RbCuGeS3 [C2/c] was studied in DFT (r2SCAN), where its theoretical minimum direct band gap equals 0.38 eV.
Ba2NbAs3 [Pnma] was studied in hybrid DFT (HSE06), where its theoretical minimum direct band gap equals 1.34 eV.